Calculated properties

Within r2SCAN+rVV10, the reaction Si2Cl6(g) → Si2Cl5* + Cl* (dissociative adsorption) at two bonded surface atoms (bare Si and bare Si) on otherwise H-covered Si(110) (1.25 nm² cell) is found to have a Si-Si distance at the transition state (a bond that the reaction forms) of 3.32 Å, a saddle-point distance R(Cl···Si) of the bond formed in the reaction of 2.40 angstrom and a saddle-point distance R(Si···Cl) of the bond broken in the reaction of 2.20 angstrom.
The reaction SiH2Cl2(g) → SiHCl2* + H* (dissociative adsorption) at the two atoms of one dimer (bare Si and bare Si) on clean Si(001)-2x1, one subsurface C just under the site (2.36 nm² simulation cell) was studied in r2SCAN+rVV10, where its TS distance between the two Si atoms that become bonded equals 3.00 angstrom, its R(H-Si) in the transition-state geometry, new bond equals 1.68 angstrom, its R(Si-H) in the transition-state geometry, bond broken equals 1.61 angstrom and its lower bound on ν‡ (imaginary mode, absolute value) equals 109 cm^-1.
The reaction SiH4(g) → SiH3* + H* (dissociative adsorption) at the two atoms of one dimer (bare Si and bare Si) on clean Si(001)-2×1, with one As atom just under the site (2.36 nm² cell) was studied in r2SCAN+rVV10, where its TS distance between the two Si atoms that become bonded equals 2.77 angstrom, its R(H-Si) in the transition-state geometry, new bond equals 1.60 angstrom, its R(Si-H) in the transition-state geometry, bond broken equals 1.74 angstrom and its lower bound on ν‡ (imaginary mode, absolute value) equals 204 cm^-1.